First-principles data

crystal	system	theory	remark	result
Sb(N(CH3)2)3 + CH3OH → Sb(N(CH3)2)2(CH3O) + HN(CH3)2 (gas phase)	-	ωB97X-D3(BJ)	-	molar activation entropy from infinitely separated reactants along the singlet reaction path at 1 bar and 298 K -167.2 J/(mol K); zero-point energy of the singlet transition state relative to the separated reactants -4.0 kJ/mol
bimolecular gas-phase exchange AlH2(C2H5) + SiH4 → AlH3 + SiH3CH2CH3	-	ωB97X-D3(BJ)	-	molar activation entropy from infinitely separated reactants along the singlet reaction path at 1 bar and 298 K -161.1 J/(mol K); zero-point energy of the singlet transition state relative to the separated reactants 13.6 kJ/mol
the gas-phase silylation NiCl2 + Si2Cl6 → Ni(SiCl3)Cl + SiCl4	-	ωB97X-D3(BJ)	spin-contaminated	molar activation entropy from infinitely separated reactants along the singlet reaction path at 1 bar and 298 K -186.0 J/(mol K); zero-point energy of the singlet transition state relative to the separated reactants 2.7 kJ/mol
the gas-phase protolysis SnCl2 + CH3SH → Sn(CH3S)Cl + HCl	-	ωB97X-D3(BJ)	-	molar activation entropy from infinitely separated reactants along the singlet reaction path at 1 bar and 298 K -163.1 J/(mol K); zero-point energy of the singlet transition state relative to the separated reactants -2.2 kJ/mol
gas-phase abstraction process Al(CH3CH(CH3)O)(CH3)2 + NH2 → Al(CH3CH(CH2)O)(CH3)2 + NH3	-	ωB97X-D3(BJ)	-	Δ‡S at 298 K and 1 bar (doublet PES, referenced to separated reactants) -183.9 J/(mol K); ΔE_ZPE (doublet TS minus separated reactants) 3.2 kJ/mol
gas-phase conversion of Pt(CH3)2(CO)2 to Pt(HCOO)(CH3)(CO)2 via protonolysis by HCOOH with release of CH4	-	ωB97X-D3(BJ)	-	molar activation entropy from infinitely separated reactants along the singlet reaction path at 1 bar and 298 K -170.8 J/(mol K); zero-point energy of the singlet transition state relative to the separated reactants -9.0 kJ/mol
gas-phase protolysis WH2Cp2 + CH3SH → WH(CH3S)Cp2 + H2	-	ωB97X-D3(BJ)	-	molar activation entropy from infinitely separated reactants along the singlet reaction path at 1 bar and 298 K -153.0 J/(mol K); zero-point energy of the singlet transition state relative to the separated reactants -3.7 kJ/mol
gas-phase [Ni(tmeda)Cl2] + Cl ⟶ [Ni(CH3N(CH2)CH2CH2N(CH3)CH3)Cl2] + HCl	tmeda: tetramethylethylenediamine	ωB97X-D3(BJ)	spin-contaminated	Δ‡S at 298 K and 1 bar (doublet PES, referenced to separated reactants) -137.3 J/(mol K); ΔE_ZPE (doublet TS minus separated reactants) -17.7 kJ/mol